Compound, Space group, Theory, Effective mass of electrons [m_0]
Ga₂SrAs₂O₇, R32, r2SCAN meta-GGA, 1.71
NaMnBi, Cmcm, r2SCAN+rVV10, 0.85
CdHSBr, P6₃mc, r2SCAN meta-GGA, 0.28
CaBeAsI, P-3m1, r2SCAN meta-GGA, 0.43
ordered Mg₀.₅Zn₀.₅O, Pmc2₁, r2SCAN meta-GGA, 0.31
SrPbTi₂O₆ (strontium lead titanium oxide), I4mm, r2SCAN meta-GGA, 0.77
RbFeSe₂ (rubidium iron selenide), I4̄2d, r2SCAN+rVV10, 2.16
BiAsO₄, I4₁/a, r2SCAN meta-GGA, 0.60
YHfTaO₆ (yttrium hafnium tantalum oxide), P2₁/c, r2SCAN meta-GGA, 5.92
Cu₃AsS₄, Pmn2₁, r2SCAN meta-GGA, 0.19
HgGeB₂O₆, R3̄, r2SCAN meta-GGA, 0.50
Ga₃O₇As, R3m, r2SCAN meta-GGA, 0.31